{"formula": "LaFeGa₃", "sg": "I4mm", "xc": "PET-OMat-S (machine-learned potential)", "remark": "doubtful: it relaxed to a cell whose proportions differ from the given one's by over 8%", "lowest zone-center optical phonon frequency (negative if imaginary) [cm^-1]": 51.94}
{"formula": "LaCoGe₆", "sg": "P4/mmm", "xc": "PET-OMat-S (machine-learned potential)", "lowest zone-center optical phonon frequency (negative if imaginary) [cm^-1]": 18.87}
{"formula": "ordered Zr₀.₅Ti₀.₅Si", "sg": "Pmm2", "xc": "PET-MAD-S 1.6 (machine-learned potential)", "lowest zone-center optical phonon frequency (negative if imaginary) [cm^-1]": -87.12}
{"formula": "Ag₃Cu₂NiBi₂", "sg": "R3m", "xc": "SevenNet-l3i5 (machine-learned potential)", "lowest zone-center optical phonon frequency (negative if imaginary) [cm^-1]": -29.41}
{"formula": "Mg₄TiAg₅", "sg": "P4/mmm", "xc": "PET-OMat-S (machine-learned potential)", "remark": "doubtful: it relaxed to a cell whose proportions differ from the given one's by over 8%", "lowest zone-center optical phonon frequency (negative if imaginary) [cm^-1]": 49.02}
{"formula": "C₆H₈Al₂O₄", "sg": "P1̄", "xc": "rVV10", "lowest zone-center optical phonon frequency (negative if imaginary) [cm^-1]": 109.0}
{"formula": "trigonal Se", "sg": "P3121", "case": "+4.5% uniaxial strain along [11-20]", "xc": "LDA", "remark": "doubtful: it relaxed to a cell whose proportions differ from the given one's by over 8%", "lowest zone-center optical phonon frequency (negative if imaginary) [cm^-1]": 130.7}
{"formula": "Ga₂ZnN", "sg": "Cmcm", "xc": "PET-OMat-S (machine-learned potential)", "lowest zone-center optical phonon frequency (negative if imaginary) [cm^-1]": -251.6}
{"formula": "PtPdLiGa", "sg": "P4mm", "xc": "PBEsol", "lowest zone-center optical phonon frequency (negative if imaginary) [cm^-1]": 103.8}
{"formula": "FeZn2InN", "sg": "P4/mmm", "xc": "r2SCAN", "remark": "not the ground state; doubtful: the cell isn't fully relaxed", "lowest zone-center optical phonon frequency (negative if imaginary) [cm^-1]": -56.83}
{"formula": "Fe3GaIn2", "sg": "P4/mmm", "xc": "PBEsol", "lowest zone-center optical phonon frequency (negative if imaginary) [cm^-1]": 91.79}
{"formula": "MnCoGe", "sg": "P6̄2m", "xc": "r2SCAN", "remark": "doubtful: it relaxed to a cell whose proportions differ from the given one's by over 8%", "lowest zone-center optical phonon frequency (negative if imaginary) [cm^-1]": 93.13}